When intact adsorbed EtCOOH on clean α-Al2O3(0001) surface (adsorbate coverage of 0.73 per nm²) is calculated with r2SCAN on r2SCAN+rVV10 geometries (remark: at best metastable, as a reacted form is lower), the shift of the vacuum level by the adsorbate (relative to the adsorbate-free surface) is -0.84 eV.
When the reaction In(CH3)3(g) → In(CH3)2* + CH3* (dissociative adsorption; In(CH3)2 goes to the N atom and CH3 to the Al atom) at two bonded surface atoms (bare Al and bare N) on clean AlN (11-20) facet (1.07 nm² slab cell) is calculated with ωB97M-V//r2SCAN+rVV10 (remark: r2SCAN+rVV10 missed its lab check on barriers; a lower path may exist; the saddle covers only part of the step), the activation barrier (from the adsorbed state) is 0.30 eV and the transition-state energy (relative to the separated reactants) is -1.98 eV.
When GaN in the flat-layer P6_3/mmc-type hexagonal structure (planarity imposed), 16.7% of cation sites occupied by B (-3% biaxial strain relative to the wurtzite phase's (0001) plane, one Ga40B8N48 SQS cell) is calculated with r2SCAN+rVV10, the effective coordination number of Ga is 3.2, the mean bond length of Ga is 1.849 Å, the effective coordination number of B is 3.0, the mean bond length of B is 1.466 Å, the effective coordination number of N is 2.5 and the mean bond length of N is 1.696 Å.
We ran non-spin-polarized r2SCAN+rVV10//rev-vdW-DF2 on the reaction CCHCHCHCC* + O* → CCCHCHCC* + OH* on Mo(321) (remark: the same calculation in rev-vdW-DF2 missed its lab check; these minima needn't be the lowest) and found that its forward barrier from the local minimum just before the transition state is 1.301 eV and its reverse barrier from the local minimum just after the transition state is 0.376 eV.